Computed values

formula; symmetry; system; method; density of electronic states g(E) within roughly 0.4 eV on either side of the Fermi level [states/eV per atom]
PtPd3Al3Ge; R3; Cu_{Pd}, 1-in-12 replacement; r²SCAN; 0.275
ordered Hf0.375Ti0.625N; R-3m; -; WC; 0.386